Simulation summary

[HSE06 on r2SCAN geometries] a-InGaZnO4 at a low density of 4.75 g/cm³, O atom (bonded to 2 In and 1 Ga; 3.18 Å from the defect) at interstitial H (charge +1; as a hydroxyl; nearest metals In at 2.6 Å, In at 2.6 Å, In at 3.0 Å, Ga at 3.0 Å and Zn at 3.3 Å) (remark: such values missed their lab check; a learned potential made the glass; the sign means little, as η is near 1): ¹⁷O QCC (C_Q) = -5.74 MHz